Calculated properties

Calculations on Pd6AuAl2 (Fmmm, orthorhombic) with r2SCAN yield an interband ε2 (0.5 eV) of 43, an interband ε2 (0.75 eV) of 31, an interband ε2 (1 eV) of 27, an interband ε2 (1.25 eV) of 22, an interband ε2 (1.5 eV) of 19 and an interband ε2 (2 eV) of 14.

With r2SCAN, we obtain for Sr2Pd3PtSi4 (P-4m2) an interband ε2 (3 eV) of 4.2 and an interband ε2 (5 eV) of 5.7.